Simulation summary

According to harmonic transition-state theory on rev-vdW-DF2, the elementary step Si(CH$_3$)$_3$* + * → Si(CH$_3$)$_2$* + CH$_3$* on Pt(111) (remark: this method missed its lab check on barriers) has a log10 of the rate constant of the forward reaction in s⁻¹ at 200 °C of 8.4, a log10 of the rate constant of the forward reaction in s⁻¹ at 300 °C of 9.2, a log10 of the rate constant of the forward reaction in s⁻¹ at 400 °C of 9.7 and a log₁₀(k_−1/s⁻¹), reverse step, per site with θ = 1 for each reacting adsorbate, T = 300 °C of 3.2.

According to harmonic transition-state theory on r²SCAN+rVV10//rev-vdW-DF2, the reaction chd* → cyclo[CH2CHCHCHCHCH]* + H* on Mo(110) precovered with 1.7 PhEt per nm² (1.75 nm² cell, PhEt: ethylbenzene, chd: 1,3-cyclohexadiene) (remark: the same calculation in rev-vdW-DF2 missed its lab check on clean surfaces' barriers; the layer rearranges into a higher form than its reference, and a lower one may exist; the search may have missed a lower arrangement of the layer; may be too fast, as any rise to the separated fragments isn't counted) has a log10 of the rate constant of the forward reaction in s⁻¹ at 200 °C of 10.6, a log10 of the rate constant of the forward reaction in s⁻¹ at 300 °C of 11.1 and a log10 of the rate constant of the forward reaction in s⁻¹ at 400 °C of 11.5.

At the harmonic transition-state theory on r²SCAN+rVV10//rev-vdW-DF2 level, the reaction ZrCp2Cl2* + Al(CH3)2* → ZrCp2Cl* + Al(CH3)2Cl* on Al-terminated D023-ZrAl3(110) (remark: the same calculation in rev-vdW-DF2 missed its lab check on barriers; only an estimate, as no saddle converged) shows a log10(k$_f$/s⁻¹) at 200 °C, per site at unit coverages of 7.5, a log10(k$_f$/s⁻¹) at 300 °C, per site at unit coverages of 8.4, a log10(k$_f$/s⁻¹) at 400 °C, per site at unit coverages of 9.0 and a log₁₀(k_−1/s⁻¹), reverse step, per site with θ = 1 for each reacting adsorbate, T = 300 °C of 4.3.

According to harmonic transition-state theory on r²SCAN+rVV10//rev-vdW-DF2, the reaction Al(acac)Cl2* → AlCl2* + acac* on Al/Cu-terminated θ-CuAl2(101) (acac: acetylacetonate) (remark: the same calculation in rev-vdW-DF2 missed its lab check on barriers; DFT didn't follow the whole path) has a log10 of the rate constant of the forward reaction in s⁻¹ at 200 °C of 11.0, a log10 of the rate constant of the forward reaction in s⁻¹ at 300 °C of 11.7, a log10 of the rate constant of the forward reaction in s⁻¹ at 400 °C of 12.2, a log₁₀(k_−1/s⁻¹), reverse step, per site with θ = 1 for each reacting adsorbate, T = 300 °C of 12.5 and a reactive sticking coefficient at 300 °C (log10) of 0.0.

According to harmonic transition-state theory on rev-vdW-DF2, the reaction Ni(tmeda)Cl2* → NiCl2* + tmeda* on Ni/Si-terminated NiSi(111) precovered with 5.2 Cl per nm² (1.54 nm² cell, tmeda: tetramethylethylenediamine) (remark: this method missed its lab check on clean surfaces' barriers; the layer rearranges into a higher form than its reference, and a lower one may exist; the search may have missed a lower arrangement of the layer; the path may rise further; only an estimate, as no saddle converged; may be too fast, as any rise to the separated fragments isn't counted) has a log10 of the rate constant of the forward reaction in s⁻¹ at 200 °C of 10.5, a log10 of the rate constant of the forward reaction in s⁻¹ at 300 °C of 10.8 and a log10 of the rate constant of the forward reaction in s⁻¹ at 400 °C of 10.9.

At the harmonic transition-state theory on optB88-vdW//rev-vdW-DF2 level, the reaction Hf(Cp)* → Hf(cyclo[CCHCHCHCH])* + H* on Hf/N-terminated HfN(100) (remark: the same calculation in rev-vdW-DF2 missed its lab check on barriers) shows a log10 of the rate constant of the forward reaction in s⁻¹ at 200 °C of 1.3, a log10 of the rate constant of the forward reaction in s⁻¹ at 300 °C of 3.2, a log10 of the rate constant of the forward reaction in s⁻¹ at 400 °C of 4.6 and a log₁₀(k_−1/s⁻¹), reverse step, per site with θ = 1 for each reacting adsorbate, T = 300 °C of 0.9.

At the harmonic transition-state theory on r²SCAN+rVV10//rev-vdW-DF2 level, the reaction (CH3)2NNH2* → CH3N(CH2)NH2* + H* on Rh(111) precovered with 7.9 NH per nm² (1.01 nm² cell) (remark: the same calculation in rev-vdW-DF2 missed its lab check on clean surfaces' barriers; the barrier may be too high, as the path starts above the reactants' lowest state; the slab's lower magnetic state isn't used; may be too fast, as any rise to the separated fragments isn't counted) shows a log10 of the rate constant of the forward reaction in s⁻¹ at 200 °C of 0.8, a log10 of the rate constant of the forward reaction in s⁻¹ at 300 °C of 2.9, a log10 of the rate constant of the forward reaction in s⁻¹ at 400 °C of 4.3 and a base-10 logarithm of the reaction probability per incident gas molecule at 300 °C, if not blocked by the layer of -7.5.

At the harmonic transition-state theory on RPBE//rev-vdW-DF2 level, NH$_2$* + O* → NH* + OH* at the Si-terminated (021) facet of ZrSi$_2$, Miller indices referred to axes c < a < b shows a log10(k$_f$/s⁻¹) at 200 °C, per site at unit coverages of 4.1, a log10(k$_f$/s⁻¹) at 300 °C, per site at unit coverages of 5.6, a log10(k$_f$/s⁻¹) at 400 °C, per site at unit coverages of 6.7 and a log₁₀(k_−1/s⁻¹), reverse step, per site with θ = 1 for each reacting adsorbate, T = 300 °C of 10.0.

According to harmonic transition-state theory on rev-vdW-DF2, CH$_3$NCH* dissociation to CH$_3$N* + CH* on Ni$_2$Al$_3$(10$\bar{1}$1)-Al (remark: this method missed its lab check on barriers) has a log10 of the rate constant of the forward reaction in s⁻¹ at 200 °C of -1.7, a log10 of the rate constant of the forward reaction in s⁻¹ at 300 °C of 1.1, a log10 of the rate constant of the forward reaction in s⁻¹ at 400 °C of 3.1 and a log₁₀(k_−1/s⁻¹), reverse step, per site with θ = 1 for each reacting adsorbate, T = 300 °C of -9.6.

At the harmonic transition-state theory on rev-vdW-DF2 level, the reaction Ru(C2H5)Cp(CO)2* + O* → Ru(CH3CH)Cp(CO)2* + OH* on Ru(10-15) precovered with 5.9 O per nm² (1.69 nm² cell) (remark: this method missed its lab check on clean surfaces' barriers; the layer rearranges into a higher form than its reference, and a lower one may exist; the search may have missed a lower arrangement of the layer; may be too fast, as any rise to the separated fragments isn't counted) shows a log10(k$_f$/s⁻¹) at 200 °C, per site at unit coverages of 1.2, a log10(k$_f$/s⁻¹) at 300 °C, per site at unit coverages of 3.2 and a log10(k$_f$/s⁻¹) at 400 °C, per site at unit coverages of 4.7.

At the harmonic transition-state theory on RPBE//rev-vdW-DF2 level, bond scission in SiHCl$_3$* giving SiHCl$_2$* + Cl* on Si-terminated tetragonal WSi$_2$(112) after adsorption of an additional 14.5 Si atoms nm⁻² (1.24 nm² cell) (remark: an adsorbed state may be short-lived; the search may have missed a lower arrangement of the layer; the saddle is mainly another motion than the bond's breaking; the reactant is unbound in this method, so this means little) shows a log10 of the rate constant of the forward reaction in s⁻¹ at 200 °C of 5.5, a log10 of the rate constant of the forward reaction in s⁻¹ at 300 °C of 6.7 and a log10 of the rate constant of the forward reaction in s⁻¹ at 400 °C of 7.5.

At the harmonic transition-state theory on optB88-vdW//rev-vdW-DF2 level, SiHI(ads) → SiI(ads) + H(ads) on Ti$_5$Si$_3$(0001) with mixed Si/Ti termination (remark: the same calculation in rev-vdW-DF2 missed its lab check on barriers; the program warned about an electronic state) shows a log10 of the rate constant of the forward reaction in s⁻¹ at 200 °C of 3.9, a log10 of the rate constant of the forward reaction in s⁻¹ at 300 °C of 5.6, a log10 of the rate constant of the forward reaction in s⁻¹ at 400 °C of 6.8 and a log₁₀(k_−1/s⁻¹), reverse step, per site with θ = 1 for each reacting adsorbate, T = 300 °C of 0.6.

According to harmonic transition-state theory on rev-vdW-DF2, the splitting of surface-bound Si$_2$H$_6$ into adsorbed SiH$_3$SiH$_2$ and one hydrogen adatom on the silicon-terminated (110) face of Mo$_3$Si precovered with 8.9 chlorine atoms per square nanometer (1.35 nm² cell) (remark: this method missed its lab check on clean surfaces' barriers; an adsorbed state may be short-lived; the layer rearranges into a higher form than its reference, and a lower one may exist; no saddle, and the path may rise further) has a log10 of the rate constant of the forward reaction in s⁻¹ at 200 °C of -0.5, a log10 of the rate constant of the forward reaction in s⁻¹ at 300 °C of 1.3 and a log10 of the rate constant of the forward reaction in s⁻¹ at 400 °C of 2.6.

At the harmonic transition-state theory on optB88-vdW//rev-vdW-DF2 level, the conversion of adsorbed CCCH$_2$CHC(O)O and adsorbed oxygen into adsorbed CCCH$_2$CC(O)O and adsorbed OH on Ir(100) (remark: the same calculation in rev-vdW-DF2 missed its lab check on barriers) shows a log10(k$_f$/s⁻¹) at 200 °C, per site at unit coverages of 1.2, a log10(k$_f$/s⁻¹) at 300 °C, per site at unit coverages of 3.4, a log10(k$_f$/s⁻¹) at 400 °C, per site at unit coverages of 4.9 and a log₁₀(k_−1/s⁻¹), reverse step, per site with θ = 1 for each reacting adsorbate, T = 300 °C of 0.8.

At the harmonic transition-state theory on RPBE//rev-vdW-DF2 level, *Mo(NH$_3$)I$_2$ → *MoI$_2$ + *NH$_3$ on β-Mo$_2$N(001) (Mo/N-terminated) (remark: the barrier may be far too high, as the path may not begin at the reactant's lowest pose) shows a log10 of the rate constant of the forward reaction in s⁻¹ at 200 °C of 6.7, a log10 of the rate constant of the forward reaction in s⁻¹ at 300 °C of 7.9 and a log10 of the rate constant of the forward reaction in s⁻¹ at 400 °C of 8.7.

According to harmonic transition-state theory on r²SCAN+rVV10//rev-vdW-DF2, the dissociation of adsorbed C$_2$H$_5$ into adsorbed C$_2$H$_4$ and H on Mo/Si-terminated tetragonal MoSi$_2$(110) (remark: the same calculation in rev-vdW-DF2 missed its lab check on barriers) has a log10 of the rate constant of the forward reaction in s⁻¹ at 200 °C of 7.0, a log10 of the rate constant of the forward reaction in s⁻¹ at 300 °C of 8.0, a log10 of the rate constant of the forward reaction in s⁻¹ at 400 °C of 8.7 and a log₁₀(k_−1/s⁻¹), reverse step, per site with θ = 1 for each reacting adsorbate, T = 300 °C of 5.0.

At the harmonic transition-state theory on r²SCAN+rVV10//rev-vdW-DF2 level, Me-amd* + O* → CH$_3$NC(CH$_3$)NCH$_2$* + OH* over the Co(0001) slab (Me-amd: N,N'-dimethylacetamidinate) (remark: the same calculation in rev-vdW-DF2 missed its lab check on barriers) shows a log10(k$_f$/s⁻¹) at 200 °C, per site at unit coverages of 1.5, a log10(k$_f$/s⁻¹) at 300 °C, per site at unit coverages of 3.5, a log10(k$_f$/s⁻¹) at 400 °C, per site at unit coverages of 5.0 and a log₁₀(k_−1/s⁻¹), reverse step, per site with θ = 1 for each reacting adsorbate, T = 300 °C of 4.9.

According to harmonic transition-state theory on RPBE//rev-vdW-DF2, Ta(CH$_3$O)$_5$(NH$_3$)* decomposition to Ta(CH$_3$O)$_5$* and NH$_3$* over the N-terminated (10$\bar{1}$1) facet of epsilon-TaN has a log10 of the rate constant of the forward reaction in s⁻¹ at 200 °C of 13.0, a log10 of the rate constant of the forward reaction in s⁻¹ at 300 °C of 13.1, a log10 of the rate constant of the forward reaction in s⁻¹ at 400 °C of 13.1 and a log₁₀(k_−1/s⁻¹), reverse step, per site with θ = 1 for each reacting adsorbate, T = 300 °C of -1.2.

At the harmonic transition-state theory on RPBE//rev-vdW-DF2 level, the reaction Pt(CH3)2(CO)2* → Pt(CH3)2(CO)* + CO* on Si-terminated PtSi(011) (axes b < a < c) precovered with 3.8 CH3 per nm² (1.58 nm² cell) (remark: may be too fast, as any rise to the separated fragments isn't counted; the reactant is unbound in this method, so this means little) shows a log10 of the rate constant of the forward reaction in s⁻¹ at 200 °C of 12.4, a log10 of the rate constant of the forward reaction in s⁻¹ at 300 °C of 12.6 and a log10 of the rate constant of the forward reaction in s⁻¹ at 400 °C of 12.8.

According to harmonic transition-state theory on optB88-vdW//rev-vdW-DF2, CH$_2$C(O)CHCCH(ads) → CH$_2$C(O)CHCC(ads) + H(ads) on RuAl(110) with mixed Al/Ru termination (remark: the same calculation in rev-vdW-DF2 missed its lab check on barriers) has a log10 of the rate constant of the forward reaction in s⁻¹ at 200 °C of 7.8, a log10 of the rate constant of the forward reaction in s⁻¹ at 300 °C of 8.8, a log10 of the rate constant of the forward reaction in s⁻¹ at 400 °C of 9.4 and a log₁₀(k_−1/s⁻¹), reverse step, per site with θ = 1 for each reacting adsorbate, T = 300 °C of 7.2.

According to harmonic transition-state theory on rev-vdW-DF2, the reaction ScCp2Cl* → ScCpCl* + (Cp)* on Sc/Si-terminated ScSi(010) (axes c < a < b) (remark: this method missed its lab check on barriers; DFT didn't follow the whole path) has a log10 of the rate constant of the forward reaction in s⁻¹ at 200 °C of 9.8, a log10 of the rate constant of the forward reaction in s⁻¹ at 300 °C of 10.4, a log10 of the rate constant of the forward reaction in s⁻¹ at 400 °C of 10.9, a log₁₀(k_−1/s⁻¹), reverse step, per site with θ = 1 for each reacting adsorbate, T = 300 °C of 9.4 and a reactive sticking coefficient at 300 °C (log10) of 0.0.

At the harmonic transition-state theory on r²SCAN+rVV10//rev-vdW-DF2 level, the reaction of Co(CH$_2$CHCH$_2$)* with H* forming Co* and CH$_3$CHCH$_2$* on Co/Si-terminated CoSi$_2$(110) (remark: the same calculation in rev-vdW-DF2 missed its lab check on barriers; the saddle is only one stage's, and another may be higher; DFT didn't follow the whole path) shows a log10(k$_f$/s⁻¹) at 200 °C, per site at unit coverages of 6.9, a log10(k$_f$/s⁻¹) at 300 °C, per site at unit coverages of 8.0, a log10(k$_f$/s⁻¹) at 400 °C, per site at unit coverages of 8.8 and a log₁₀(k_−1/s⁻¹), reverse step, per site with θ = 1 for each reacting adsorbate, T = 300 °C of 2.2.

According to harmonic transition-state theory on RPBE//rev-vdW-DF2, bond scission in SiCl$_2$F$_2$* yielding SiClF$_2$* + Cl* on Si-terminated HfSi(210) (axes chosen so that b < c < a) (remark: DFT didn't follow the whole path; the reactant is unbound in this method, so this means little) has a log10 of the rate constant of the forward reaction in s⁻¹ at 200 °C of 7.6, a log10 of the rate constant of the forward reaction in s⁻¹ at 300 °C of 8.4 and a log10 of the rate constant of the forward reaction in s⁻¹ at 400 °C of 8.9.

According to harmonic transition-state theory on r²SCAN+rVV10//rev-vdW-DF2, the reaction Al(C2H5)2(EtCp)* → Al(C2H5)(EtCp)* + C2H5* on Al/Ir-terminated IrAl(110) (remark: the same calculation in rev-vdW-DF2 missed its lab check on barriers; an adsorbate's ring lies on the surface, and has nearly left its metal) has a log10 of the rate constant of the forward reaction in s⁻¹ at 200 °C of 8.8, a log10 of the rate constant of the forward reaction in s⁻¹ at 300 °C of 9.6, a log10 of the rate constant of the forward reaction in s⁻¹ at 400 °C of 10.2 and a log₁₀(k_−1/s⁻¹), reverse step, per site with θ = 1 for each reacting adsorbate, T = 300 °C of 7.0.

At the harmonic transition-state theory on RPBE//rev-vdW-DF2 level, the reaction SiH(CH3)3* → Si(CH3)3* + H* on Ni(111) (remark: the path may rise further; it probably has a faster way to split; only an estimate, as no saddle converged; the reactant is unbound in this method, so this means little) shows a log10 of the rate constant of the forward reaction in s⁻¹ at 200 °C of 7.2, a log10 of the rate constant of the forward reaction in s⁻¹ at 300 °C of 8.0 and a log10 of the rate constant of the forward reaction in s⁻¹ at 400 °C of 8.6.

According to harmonic transition-state theory on r²SCAN+rVV10//rev-vdW-DF2, the reaction Sc(Me-amd)Cp2* → Sc(cyclo[CCHCHCHCH])(Me-amd)(Cp)* + H* on Al/Sc-terminated Al3Sc(111) precovered with 6.9 CH3 per nm² (2.03 nm² cell, Me-amd: N,N'-dimethylacetamidinate) (remark: the same calculation in rev-vdW-DF2 missed its lab check on clean surfaces' barriers; may be too fast, as any rise to the separated fragments isn't counted) has a log10 of the rate constant of the forward reaction in s⁻¹ at 200 °C of -6.8, a log10 of the rate constant of the forward reaction in s⁻¹ at 300 °C of -3.4, a log10 of the rate constant of the forward reaction in s⁻¹ at 400 °C of -0.9 and a base-10 logarithm of the reaction probability per incident gas molecule at 300 °C, if not blocked by the layer of -16.5.

According to harmonic transition-state theory on RPBE//rev-vdW-DF2, the reaction H2O* + O* → 2 OH* on Al-terminated NiAl(100) (remark: no saddle, as the path falls straight to the products) has a log10(k$_f$/s⁻¹) at 200 °C, per site at unit coverages of 12.4, a log10(k$_f$/s⁻¹) at 300 °C, per site at unit coverages of 12.5, a log10(k$_f$/s⁻¹) at 400 °C, per site at unit coverages of 12.5 and a log₁₀(k_−1/s⁻¹), reverse step, per site with θ = 1 for each reacting adsorbate, T = 300 °C of 4.3.

According to harmonic transition-state theory on r²SCAN+rVV10//rev-vdW-DF2, the reaction Ni(CH2CHCH2)(Cp)* → Ni(cyclo[CCHCHCHCH])(CH2CHCH2)* + H* on Ni-terminated δ-Ni2Si(100) (axes b < a < c) precovered with 22.9 Ni per nm² (1.05 nm² cell) (remark: the same calculation in rev-vdW-DF2 missed its lab check on clean surfaces' barriers; may include the slab's own magnetism; an adsorbate's ring lies on the surface, and has nearly left its metal; an adsorbed state may be short-lived; the program warned about an electronic state; may be too fast, as any rise to the separated fragments isn't counted) has a log10 of the rate constant of the forward reaction in s⁻¹ at 200 °C of 6.2, a log10 of the rate constant of the forward reaction in s⁻¹ at 300 °C of 7.4 and a log10 of the rate constant of the forward reaction in s⁻¹ at 400 °C of 8.2.

According to harmonic transition-state theory on optB88-vdW//rev-vdW-DF2, cyclo[CH(SiH)CHCHCHCH]* ⟶ cyclo[CH(Si)CHCHCHCH]* + H* on Mo$_5$Si$_3$(110) with Si termination (remark: the same calculation in rev-vdW-DF2 missed its lab check on barriers) has a log10 of the rate constant of the forward reaction in s⁻¹ at 200 °C of 5.7, a log10 of the rate constant of the forward reaction in s⁻¹ at 300 °C of 6.9, a log10 of the rate constant of the forward reaction in s⁻¹ at 400 °C of 7.8 and a log₁₀(k_−1/s⁻¹), reverse step, per site with θ = 1 for each reacting adsorbate, T = 300 °C of 5.4.

According to harmonic transition-state theory on RPBE//rev-vdW-DF2, the reaction Si$_2$H$_6$* → SiH$_3$SiH$_2$* + H* on Si-terminated NiSi$_2$(111) precovered with 1.7 PF$_3$ per nm² (1.15 nm² cell) (remark: the reactant is unbound in this method, so this means little) has a log10 of the rate constant of the forward reaction in s⁻¹ at 200 °C of 5.5, a log10 of the rate constant of the forward reaction in s⁻¹ at 300 °C of 6.6 and a log10 of the rate constant of the forward reaction in s⁻¹ at 400 °C of 7.4.